Computed values

At the DFT (LDA) level, ordered Cd₀.₂₅Zn₀.₇₅S [P3m1] (+0.75% biaxial strain parallel to (10-10)) shows a strain energy Es of 0.904 meV per atom and a mean in-plane normal stress in the tension-positive convention of 0.949 GPa. According to MACE-MPA-0 (machine-learned potential), Hg₂MnLu [P4/mmm] (+2% biaxial strain parallel to (100)) has a strain energy Es of 4.132 meV per atom and a mean in-plane normal stress in the tension-positive convention of 1.611 GPa. According to MACE-MPA-0 (machine-learned potential), ordered SnS₁.₂₅Se₀.₇₅ [R3m] (+0.8% biaxial strain parallel to (0001)) has a strain energy Es of 0.784 meV per atom and a mean in-plane normal stress in the tension-positive convention of 0.629 GPa. At the PET-OMat-S (machine-learned potential) level, MnFe2 [P-3m1] (-4.5% biaxial strain in the (0001) plane) shows a strain energy Es of 31.38 meV per atom and a mean in-plane normal stress in the tension-positive convention of -18.12 GPa. According to SevenNet-0 (machine-learned potential), NbMoCo4 [F-43m] (-1.2% biaxial strain in the (001) plane) has a strain energy Es of 2.569 meV per atom and a mean in-plane normal stress in the tension-positive convention of -2.783 GPa. At the PBE+D3(BJ) level, 2H-WSe₂ (+3% biaxial strain parallel to (0001)) shows a strain energy Es of 24.16 meV per atom and a mean in-plane normal stress in the tension-positive convention of 6.252 GPa. At the SevenNet-l3i5 (machine-learned potential) level, ordered Zr₀.₅Ti₀.₅N [R-3m] (+1.6% biaxial strain parallel to (0001)) shows a strain energy Es of 6.899 meV per atom and a mean in-plane normal stress in the tension-positive convention of 6.232 GPa. At the DFT-PBE level, Si₃Ge₂Sn [Imm2] (-0.5% biaxial strain parallel to (001)) shows a strain energy Es of 0.507 meV per atom and a mean in-plane normal stress in the tension-positive convention of -0.635 GPa. According to PET-OMat-S (machine-learned potential), Ta2O5 [Pmmn] (+1.5% biaxial strain in the (001) plane) has a strain energy Es of 10.32 meV per atom and a mean in-plane normal stress in the tension-positive convention of 7.603 GPa. At the DFT-PBEsol level, delafossite AgInO2 [R-3m] (-1% biaxial strain in the (0001) plane) shows a strain energy Es of 1.951 meV per atom and a mean in-plane normal stress in the tension-positive convention of -2.017 GPa. According to MACE-MPA-0 (machine-learned potential), ordered In₀.₅Ga₁.₅O₃ [Cm] (+4.5% biaxial strain parallel to (010)) has a strain energy Es of 37.20 meV per atom and a mean in-plane normal stress in the tension-positive convention of 10.52 GPa. According to MACE-MPA-0 (machine-learned potential), TaSbO₅ [Pm] (+2.4% strain applied along the [010] axis) (remark: doubtful) has a strain energy Es of 14.09 meV per atom and a longitudinal stress in uniaxial tension (+) or compression (−) of 12.66 GPa. According to SCAN, WGeSi [Cmcm] (+1.6% uniaxial strain along [100], other dimensions held) has a strain energy Es of 4.836 meV per atom and a longitudinal stress in uniaxial tension (+) or compression (−) of 6.866 GPa. According to rigid-ion Morse (force field), ilmenite SnZnO₃ (+1% biaxial strain parallel to (10-10)) has a strain energy Es of 1.727 meV per atom and a mean in-plane normal stress in the tension-positive convention of 2.389 GPa. At the DFT-PBEsol level, MgZn3O4 [Pmm2] (-3% biaxial strain in the (001) plane) shows a strain energy Es of 7.331 meV per atom and a mean in-plane normal stress in the tension-positive convention of -3.343 GPa. At the DFT-PBEsol level, a two-dimensional crystal of ordered Hf₀.₅Ti₀.₅STe₀.₂₅Se₀.₇₅ (-0.75% uniaxial strain along the shortest lattice vector) shows a strain energy Es of 0.529 meV per atom and a uniaxial stress (tension positive) of -0.550 N/m. According to DFT-PBE, kesterite SnZnCu₂Se₄ [I-4] (+3.38% shear, axes [110] and [001]) has a strain energy Es of 2.814 meV per atom and a shearing stress (τ) of 1.123 GPa. According to MACE-MPA-0 (machine-learned potential), SiO₂ [I4/mmm] (biaxially strained by +1.5% in the (001) plane, cell otherwise fixed) has a strain energy Es of 6.339 meV per atom and a mean in-plane normal stress in the tension-positive convention of 3.694 GPa. According to DFT-r2SCAN, AlYO₃ [R-3c] (+0.75% biaxial strain parallel to (0001)) has a strain energy Es of 1.664 meV per atom and a mean in-plane normal stress in the tension-positive convention of 3.832 GPa. At the PBE+D3(BJ) level, ordered MoS₁.₅Se₀.₅ [P3m1] (+0.5% strain applied along the [1-100] axis) shows a strain energy Es of 0.247 meV per atom and a longitudinal stress in uniaxial tension (+) or compression (−) of 1.022 GPa. At the PET-MAD-S 1.6 (machine-learned potential) level, ordered Ta₀.₆Nb₀.₄C [R-3m] (+1% biaxial strain parallel to (0001)) shows a strain energy Es of 2.323 meV per atom and a mean in-plane normal stress in the tension-positive convention of 3.321 GPa. At the DFT-PBE level, cubic SnO₂ [Pa-3] (+2% biaxial strain parallel to (111)) shows a strain energy Es of 9.047 meV per atom and a mean in-plane normal stress in the tension-positive convention of 6.295 GPa. According to DFT-PBE, TiSiO₄ [P2] (+2.4% biaxial strain parallel to (001)) has a strain energy Es of 4.257 meV per atom and a mean in-plane normal stress in the tension-positive convention of 2.256 GPa. At the PBEsol+D3 level, Sb₂Te₃ [R-3m] (biaxially strained by +2% in the (0001) plane, cell otherwise fixed) shows a strain energy Es of 7.659 meV per atom and a mean in-plane normal stress in the tension-positive convention of 2.085 GPa. At the EAM (force field) level, Ta3Mo5 [Pmmm] (-1.5% biaxial strain in the (010) plane) shows a strain energy Es of 9.404 meV per atom and a mean in-plane normal stress in the tension-positive convention of -6.314 GPa. At the PET-OMAD-S (machine-learned potential) level, ScYSi₂O₇ [C2] (biaxially strained by +1.6% in the (100) plane, cell otherwise fixed) shows a strain energy Es of 5.750 meV per atom and a mean in-plane normal stress in the tension-positive convention of 4.605 GPa. At the SevenNet-0 (machine-learned potential) level, monoclinic Mo₂HfO₈ [C2/c] (+2% biaxial strain parallel to (001)) shows a strain energy Es of 4.972 meV per atom and a mean in-plane normal stress in the tension-positive convention of 2.843 GPa. At the Stillinger-Weber (force field) level, ordered Cd₀.₂₅Zn₀.₇₅S₀.₇₅Se₀.₂₅ [R3m] (-1% strain applied along the [0001] axis) shows a strain energy Es of 0.748 meV per atom and a longitudinal stress in uniaxial tension (+) or compression (−) of -1.091 GPa. According to DFT-PBE, CdPbSSe [P6₃mc] (-2.25% strain applied along the [0001] axis) has a strain energy Es of 2.953 meV per atom and a longitudinal stress in uniaxial tension (+) or compression (−) of -1.363 GPa. At the PET-MAD-S 1.6 (machine-learned potential) level, Ga₆PAs₂Sb₃ [Pm] (-0.75% strain applied along the [001] axis) shows a strain energy Es of 0.433 meV per atom and a longitudinal stress in uniaxial tension (+) or compression (−) of -0.741 GPa. According to r2SCAN+rVV10, ordered W₀.₂₅Mo₀.₇₅Te₂ [Pmm2] (+1% biaxial strain parallel to (010)) has a strain energy Es of 2.398 meV per atom and a mean in-plane normal stress in the tension-positive convention of 1.507 GPa. According to PBE+D3(BJ), ordered W₀.₅Mo₀.₅Se₂ [Pmma] (+1% biaxial strain parallel to (100)) has a strain energy Es of 2.593 meV per atom and a mean in-plane normal stress in the tension-positive convention of 2.179 GPa.